Crystal; Space group; Theory; Result
C6H5N3; P21/m, #11; r2SCAN; "density 1.29 g/cm³; energy above competing phases 298 meV/atom; cohesive energy 4.99 eV/atom"
SrNi4Sn2; I4/mcm, #140; LDA; "density 8.27 g/cm³; energy above competing phases -17 meV/atom; states at Fermi level 0.64 per eV per atom"
Zr5Se8; Cm; r2SCAN+rVV10; "density 5.88 g/cm³; energy above competing phases 78 meV/atom; cohesive energy 5.46 eV/atom; states at Fermi level 0.45 per eV per atom"
Heusler LiPd2Ge; Fm-3m; r2SCAN; "density 8.88 g/cm³; energy above competing phases -23 meV/atom; cohesive energy 4.00 eV/atom; states at Fermi level 0.41 per eV per atom"